Simulation summary

Q: What does LC-ωPBE-D3(BJ)/SMD//B3LYP-D4 give for peracetic acid oxidation of the Ge–Ge bond of the Ge model cluster GeF3–GeH3 in water (explicit solvation by 3 extra waters, 1 molar etchant, oxidation in more than one elementary step) (remark: this method missed its lab check)?
A: The Gibbs free energy of association of the separated reactants into the reactant complex at 25 °C is 30.0 kJ/mol, the free energy of the first transition state (Ge–O bond formation, Ge–Ge bond breaking and hydrogen transfer) with respect to the isolated reactants at 25 °C is 34.5 kJ/mol, the Gibbs energy of the first intermediate relative to the separated reactants (with the bond broken and nothing in its place, 25 °C) is 34.4 kJ/mol, the G_rel of Int2 (bond cleaved without replacement, T = 25 °C, isolated reactants as zero) is 35.5 kJ/mol, the Gibbs energy of the third intermediate relative to the separated reactants (with the bond broken and nothing in its place, 25 °C) is 31.2 kJ/mol and the Gibbs energy of the fourth transition state relative to the separated reactants (Ge-O forms, Ge-O breaks, O-O breaks and H transfer, 25 °C) is 113.9 kJ/mol.

Q: What does r²SCAN+rVV10 give for an isolated slab with 6 metal-atom layers built from bulk P21/c HfO2 in the (100) orientation (HF coverage of 2 per 27 Å² on each side) (remark: not checked against measurements)?
A: The avg. cation Bader charge, cation layer no. 1 from surface, avg. of both faces is 2.70 e, the avg. cation Bader charge, cation layer no. 2 from surface, avg. of both faces is 2.66 e and the avg. cation Bader charge, cation layer no. 3 from surface, avg. of both faces is 2.65 e.

Q: What does transition-state theory on HSE06-D3(BJ)//r²SCAN+rVV10 give for AlCl3 adsorbed on a full inhibitor layer of (dimethylamino)trimethylsilane (bound by SiMe3(NMe2) + H* → SiC3H9* + C2H7N; 2.8 per nm²), less one molecule per cell, on a-SiO2 with an OH site density of 4.1 sites/nm² (supercell area of 1.45 nm²) (remark: not checked against measurements; one patch of a glass that a learned potential made; the slab has a lower form; with estimated vibrations)?
A: The Arrhenius activation energy of molecular desorption at 250 °C is 1.56 eV, the decadic logarithm of the molecular desorption rate constant in s⁻¹ at 150 °C is -0.4, the decadic logarithm of the molecular desorption rate constant in s⁻¹ at 250 °C is 3.1 and the decadic logarithm of the molecular desorption rate constant in s⁻¹ at 350 °C is 5.5.

Q: What does r2SCAN give for an extra Si atom in amorphous Ti37Al27C36 (relaxed from the largest voids, mean over sites) (remark: a learned potential made the glass)?
A: The magnetic moment of Si at rest (not at a saddle point) is 0.0 μ_B and the separation of the silicon atom from its closest neighbor in the relaxed state is 2.13 Å.

Q: What does optB88-vdW//rev-vdW-DF2 give for the reaction Co(PF3)* → Co* + PF3* on Co/Si-terminated CoSi(100) precovered with 15.4 Si per nm² (A = 1.17 nm²) (remark: the same calculation in rev-vdW-DF2 missed its lab check on clean surfaces' barriers; the surface itself rearranges; the layer rearranges into a higher form than its reference, and a lower one may exist; the barrier may be too high, as the path starts above the reactants' lowest state)?
A: The Ea from the adsorbed reactant is 0.96 eV and the reverse activation energy relative to the separately adsorbed products is 0.34 eV.

Q: What does r2SCAN give for an O atom (bonded to 1 Ga and 2 Zn; 3.07 Å from the defect) at an O vacancy (charge 0; the missing O was bonded to 3 In and 1 Zn; nearest metals In at 1.7 Å, Zn at 1.7 Å, In at 2.3 Å, In at 2.6 Å and Ga at 3.6 Å) in non-crystalline InGaZnO4 (remark: not checked against measurements; a learned potential made the glass; with the core hole its sign may differ)?
A: The initial-state contribution to the O 1s binding energy shift from the average over O atoms in the defect-free film is 0.36 eV and the initial-state O 1s core-level binding energy shift relative to the same atom in the defect-free structure is -0.02 eV.

Q: What does RPBE//r²SCAN+rVV10 give for a neutral B atom on Ga's site in bare GaN(0001)-2×2 surface with Ga adatoms (surface supercell of 1.05 nm²) (remark: r2SCAN+rVV10 missed its lab check)?
A: The segregation energy from the fifth atomic layer to an adatom's place (negative if favourable) is 1.46 eV, the segregation energy from the fifth atomic layer to the top atomic layer (a site that bears an adatom) (negative if favourable) is -0.68 eV, the segregation energy from the fifth atomic layer to the top atomic layer (a threefold site) (negative if favourable) is -0.94 eV and the segregation energy, E(atomic layer 3) − E(atomic layer 5) is -0.14 eV.

Task: estimate the r2SCAN result for an In atom (neighbours O at 2.01, 2.08, 2.27 and 2.28 Å; H at 1.87 Å; nearest metal Zn at 2.99 Å; 1.87 Å from the defect) at an O vacancy holding one H (charge +1; as H on metal; the missing O was bonded to 4 In; nearest metals In at 2.1 Å, In at 2.2 Å, In at 2.2 Å, In at 2.4 Å and Zn at 3.5 Å) in In-Zn-O in the amorphous phase (In:Zn at. ratio 1:1) (remark: not checked against measurements; a learned potential made the glass; without the cell's charged background, about 0.2 eV higher per unit of positive charge; with the core hole its sign may differ).
Answer: initial-state contribution to the In 1s binding energy shift from the average over In atoms in the defect-free film 0.35 eV and initial-state In 1s core-level binding energy shift relative to the same atom in the defect-free structure 0.29 eV

Q: What does B3LYP-D4/C-PCM give for the transition state in the aqueous cleavage of the Si-H bond of Si(SiH3)3-H (a cluster model of silicon) by H3PO4 (3 further explicit waters, etchant at 1 mol/L, direct path with no adduct; at this point: Si-O forms, Si-H breaks and 2 H transfers)?
A: The Si-H bond distance (bond to the leaving group) is 1.762 Å, the modulus of the imaginary frequency ωi is 654 1/cm, the forming Si–O bond distance is 1.874 Å and the angle between the forming bond and the leaving-group bond is 177 deg.

Task: estimate the r²SCAN (VASP) result for arsenic replacing aluminum at the intrinsic stacking fault on the (111) plane in aluminum phosphide (AlP) (F-43m, cubic) (charge q = 0, vs. the same site in the bulk crystal) (remark: not checked against measurements).
Answer: relative energy of the site with local hexagonal stacking 0.4 Å from the fault midplane on the cation-face side -0.140 eV, site energy E_site in hexagonal (ABA) stacking at a distance of 2.8 Å from the central plane of the fault in the anion-face direction -0.034 eV, site energy at 3.6 Å from the fault center toward the cation face (cubic stacking) -0.077 eV, segregation energy E_seg (negative if favorable) in locally cubic stacking, 5.9 Å from the fault center on the anion-face side -0.002 eV and site energy at 9.9 Å from the fault center toward the cation face (cubic stacking) 0.000 eV

Task: estimate the r²SCAN-D4/SMD//B3LYP-D4 result for HF2⁻-mediated Si–O bond scission in the SiO2 model cluster Si(OH)F2-OSiH3 in water (plus 2 explicit H2O, etchant conc. 1 M, proceeding associatively) (remark: this method missed its lab check; the change with temperature is unreliable).
Answer: decadic logarithm of the Eyring–Polanyi rate per bond in s⁻¹ at 80 °C with etchant at 1 mol dm⁻³ 8.2

Task: estimate the HSE06-D3(BJ)//r²SCAN+rVV10 result for the reaction N-H* + SiH2I2 → N-SiHI2* + H2 (first ligand exchange) on β-Si3N4(0001) with 6.0 NH2 and 6.0 NH per nm² (1.50 nm² cell) (remark: not checked against measurements).
Answer: energy change on reactant adsorption (adsorbed minus separated) -0.88 eV, overall reaction energy ΔE (isolated reactants → isolated products) -1.20 eV, reaction energy from isolated reactants to adsorbed products (before desorption) -1.28 eV and energy cost of releasing the product molecule from the surface into the gas phase 0.08 eV

Task: estimate the harmonic transition-state theory on r²SCAN+rVV10//rev-vdW-DF2 result for the W(C2H4)Cl4* fragmentation step giving WCl4* + C2H4* on an W(110) slab (remark: the same calculation in rev-vdW-DF2 missed its lab check on barriers).
Answer: log10(kf/s⁻¹) at 200 °C 5.9, log10(kf/s⁻¹) at 300 °C 7.1, log10(kf/s⁻¹) at 400 °C 8.0 and lg(k_rev/s⁻¹) at 300 °C, site-normalised, unit coverages 2.8

Task: estimate the r²SCAN+rVV10 result for a parallel bilayer of MoSe2 sliding from AbA BcB to AbA CaC stacking (under a vertical pressure of 1 GPa, sites lettered from the bottom, anions in capitals) (remark: this method missed its lab check).
Answer: shear soliton width (Frenkel-Kontorova model) 3.42 nm

Q: What does harmonic transition-state theory on RPBE//rev-vdW-DF2 give for CHCO(ads) → CHC(ads) + O(ads) on the Pt(111) surface?
A: The log10(kf/s⁻¹) at 200 °C is -20.9, the log10(kf/s⁻¹) at 300 °C is -15.0, the log10(kf/s⁻¹) at 400 °C is -10.9 and the lg(k_rev/s⁻¹) at 300 °C, site-normalised, unit coverages is 2.4.

Q: What does HISS give for Cl on O's site in amorphous Ga-Zn oxide (Ga:Zn = 1:1) (at an O site originally bonded to Ga at 1.83 Å, Ga at 1.84 Å, Zn at 1.98 Å, Fermi level at the conduction band minimum, against ½Cl2 and ½O2) (remark: a learned potential made the glass; not checked against measurements; one site in one model)?
A: The ΔEf (charge +1) is 3.53 eV.